Calculated properties

Crystal; Symmetry; Case; Method; Remark; Substitution energy [eV]
NbTaHfC3; P4mm; substitutional W on the Ta site (site 2 of 2), sublattice concentration 1/8; PET-OMat-S (machine-learned potential); -; 1.8
La2Pd5P2; P4/mmm; Se substituting for P, 1 in 8; SG4; doubtful: it includes the strain energy of another functional's geometry; 1.1
PbAgNa2Cl6; R3; substitutional Mg on the Na site (site 1 of 2), sublattice concentration 1/8; r2SCAN+SOC; -; -1.8
gamma-molybdenum monocarbide; P-6m2; substitutional Pt on the Mo site, sublattice concentration 1/18; r2SCAN+rVV10; -; 3.1
Zn5Sr; P6/mmm; substitutional K on the Sr site, sublattice concentration 1/6; DFT-HSE06; -; 1.6
AlInBP3; Pmn2_1; substitutional Sn on the In site, sublattice concentration 1/4; DFT-HSE06; doubtful: it includes the strain energy of another functional's geometry; 1.2
Zn4Pt3Rh; P4/mmm; substitutional Ga on the Zn site, sublattice concentration 1/16; optB88-vdW; doubtful: it includes the strain energy of another functional's geometry; -0.4
potassium niobium oxide; Amm2; substitutional Rb on the K site, sublattice concentration 1/6; optB88-vdW; doubtful: it includes the strain energy of another functional's geometry; 0.3